Calculated properties

Li2MoCo3O8 [Cc]
functional: PBE+U
maximum local spin moment: 0.960 Bohr magnetons